Calculated properties

When an O atom (neighbours Ga at 1.84 Å (which has 4 O), Ga at 1.88 Å (5 O), Ga at 1.93 Å (5 O)) in amorphous In-Ga-Zn oxide (In:Ga:Zn = 1:4:1) (defect-free, quenched sample 8, 1 eV broadening, energy scale calibrated to ZnO's measured peak) is calculated with LAK with a full core hole on r2SCAN geometries (remark: such values missed their lab check; a learned potential made the glass), the oxygen K-edge XAS onset (0.25 Mb cross-section threshold) is 533.05 eV, the O K-edge absorption centroid position in the 528–548 eV window is 539.06 eV, the O K-edge NEXAFS peak position (1st of 2) is 535.5 eV and the energy position of oxygen K-edge XANES peak 2 of 2 is 539.0 eV.

We ran r2SCAN+rVV10 on EtSH adsorbed on hydroxylated α-Al2O3(0001), with 5.1 terminal OH and 5.1 bridging OH per nm² (coverage 0.73 per nm², intact) (remark: not checked against measurements) and found that its binding energy to the surface (negative if bound) is -0.69 eV.

When a titanium-for-zinc substitution in zinc-blende ZnSe (net spin 0 μB at charge +2 and 1 μB at charge +1) is calculated with hybrid DFT (HSE06) (remark: from an extrapolated curve; such barriers missed their lab check, and real ones can be far lower), the classical barrier for electron capture at charge state +2 (configuration-coordinate diagram) is 1.85 eV.

When the formation of CH3* and OH* from CH3OH* on molybdenum (110) precovered with C6H6 at an areal density of 1.7 × 10¹⁴ cm⁻² (1.75 nm² cell) is calculated with r2SCAN+rVV10//rev-vdW-DF2 (remark: not checked against measurements), the Δ_rE for separately adsorbed species is -2.08 eV.

When a complex of an oxygen-for-phosphorus substitution and a sulfur-for-phosphorus substitution in zinc-blende GaP (#216) (charge +1, spin 1/2, about Cs symmetry, nucleus: P with 4 Ga at 2.35 to 2.37 Å, 2.37 Å from the atom with the most spin, mean of 2 alike) is calculated with DD-PBE0 on HSE06 geometries (remark: this charge is never the stable one; the isotropic part lacks core polarization), the isotropic hfcc a(³¹P) is 118 MHz and the ³¹P anisotropic hyperfine coupling constant b (A∥ = a + 2b) is 25.7 MHz.

We ran hybrid DFT (HSE06) on an N dangling bond (backed by two Si) with added F near the interface of Si3N4 on the polar faces of Al0.25Ga0.75N (1.8 Å into the amorphous Si3N4 from interface 2, the N face, (000-1), of Al0.25Ga0.75N against Si3N4) (remark: one site in one model; the site was built around H, so may be tight; a lower structure may be missing; a nearby site is lower; a lower state of another sort isn't counted; not checked against measurements) and found that its binding energy with respect to atomic F (positive = exothermic binding), q = 0 → 0 is 2.21 eV and its binding energy with respect to atomic F (positive = exothermic binding), q = -1 → -1 is -0.16 eV.

We ran one-shot HSE06 on r2SCAN+rVV10 orbitals and geometries on an isolated slab with 6 metal-atom layers built from bulk ferroelectric Pca21 ZrO2 in the (001) orientation (polar axis c, 1×2 cell, with 2 × (OH⁻ added on the positive face and H⁺ added on the negative face), doped with 1 Zn for Zr and 1 O vacancy per 53 Å² cell, dopants in the outermost cation layer at the polarization's positive face) (remark: not checked against measurements; the doped film is only metastable; sensitive to the arrangement of H; the k-mesh can miss a band edge) and found that its IP of the P+ surface is 7.94 eV, its ionization energy (IE) at the face with negative polarization charge is 6.34 eV, its EA of the positively polarized surface is 3.20 eV, its electron affinity (EA) on the face with negative polarisation charge is 1.60 eV and its theoretical energy band gap (counting any surface states) is 4.74 eV.

We ran PBEsol ΔSCF on r2SCAN+rVV10 geometries on a Cl atom (bonded to Hf; one of 2 alike) of intact adsorbed HfCl4 on hydroxylated monoclinic HfO2(001), with 7.6 bridging OH per nm² (coverage 0.95 per nm²) (remark: its lab check passed, but had no case like this; partly dissociated, with a bond stretched by over 18%) and found that its Cl 2p3/2 BE (vs. E_vac of the adsorbate-free surface, one-point calibration to experiment) is 203.04 eV.

We ran binary-encounter-Bethe (BEB) theory on G0W0 levels//ωB97X-D3(BJ) on gaseous MnI2 (name: manganese diiodide) (remark: not checked against measurements) and found that its total electron-impact ionization cross section at the peak is 14.4 Å² and its electron energy at the ionization cross section maximum is 56 eV.

We ran DD-PBE0 on HSE06 geometries on a complex of a gallium-for-aluminum substitution and a hydrogen interstitial in wurtzite AlN (#186) (charge 0, spin 1/2, about Cs symmetry, nucleus: Al with 4 N at 1.88 to 1.90 Å, 3.97 Å from the atom with the most spin, mean of 2 alike) (remark: this charge is never the stable one; the isotropic part lacks core polarization) and found that its isotropic component of the aluminum-27 hyperfine interaction is 24.5 MHz and its ²⁷Al anisotropic hyperfine constant b (A∥ = a + 2b) is 2.65 MHz.

When a surface W atom (bonded to 10 W, and to C and Zn of the adsorbate; 0.2 Å above the adsorbate-free surface's top heavy atom) beside intact adsorbed ZnEt2 on bare (110)-oriented tungsten surface (coverage 0.88 per nm²) is calculated with r2SCAN+rVV10 (remark: at best metastable, as a reacted form is lower), the length of the shortest tungsten–tungsten bond is 2.75 Å, the length of the longest tungsten–tungsten bond is 3.24 Å, the W–C bond length to the adsorbate is 2.34 Å and the W–Zn bond length to the adsorbate is 2.61 Å.

When the oxidation of SiHF2-SiH3 (a cluster analogue of silicon) at its Si-Si linkage by H2O2 plus HF in aqueous media (3 further explicit waters, etchant at 1 mol/L, its parts already together, multistep oxidation) is calculated with r2SCAN-D4/SMD//B3LYP-D4 (remark: this method missed its lab check; the change with temperature is unreliable), the log10 of the per-bond transition state theory rate in s⁻¹ at 80 °C with 1 M preformed etchant complex is 7.7.

We ran PBEsol + non-self-consistent spin-orbit coupling on rescaled r2SCAN geometries on a freestanding (112) thin film (t = 0.47 nm) of tetragonal HfAl3 (#139) (D022 structure, 2 atomic layers, 300 K, current along [1-10]) (remark: not checked against measurements) and found that its ballistic conductance per unit width for a Fermi level shift of -0.2 eV is 3.05 G₀/nm, its ballistic conductance per unit width for a Fermi level shift of -0.1 eV is 2.68 G₀/nm, its ballistic conductance per unit width for a Fermi level shift of +0.1 eV is 2.46 G₀/nm and its ballistic conductance per unit width for a Fermi level shift of +0.2 eV is 2.57 G₀/nm.

We ran DFT (r2SCAN) on InGaZnO4 (R3m) with Ta on 6.25% of the Zn sites (7.7×10²⁰ cm⁻³) (crystal with Ga and Zn in separate layers, periodic array of neutral dopants, at the undoped r2SCAN lattice, site symmetry m, no spin-orbit coupling) (remark: the same calculation in HSE06 missed its lab check) and found that its m*_opt ∥ c (undoped host, rigid bands, same n) is 0.956 mₑ and its free-carrier optical mass for light polarized perpendicular to c (rigid-band host, equal electron concentration) is 0.513 mₑ.

When a complex of a silicon-for-hafnium substitution and a strontium-for-hafnium substitution in ZrHfO4 (#7) (polar orthorhombic phase, Hf and Zr in alternate (001) planes, charge -1, spin 1/2, about C1 symmetry, nucleus: O with 2 Hf at 2.07 to 2.12 Å and 1 Zr at 2.15 Å, 2.56 Å from the atom with the most spin) is calculated with DD-PBE0 on HSE06 geometries (remark: this charge is never the stable one), the isotropic hyperfine interaction with the oxygen-17 nucleus is -8.14 MHz, the ¹⁷O anisotropic hfi parameter (A∥ − a)/2 is -7.81 MHz, the ¹⁷O nuclear quadrupole coupling e²Qq/h is 1.60 MHz and the integrated spin magnetization in the atom's Voronoi volume is 0.044 electrons.

When P substituting for Ta at a ⟨100⟩ edge dislocation in cubic Ta (#229) (Burgers vector ⟨100⟩, line along ⟨011⟩, glide plane (011), one defect per 9.3 Å of line) is calculated with r2SCAN on PBEsol geometries (remark: this method missed its lab check), the segregation energy to the dislocation, sign chosen so that positive means attraction is 3.07 eV.